Simulation summary

| formula | space group | method | B<sub>0</sub> [GPa] |
|---|---|---|---|
| Rh2InSi | Pmmn | r2SCAN+rVV10 | 162 |
| Cs<sub>2</sub>Ge<sub>2</sub>S<sub>5</sub> | C2/c, monoclinic | r2SCAN+rVV10 | 16 |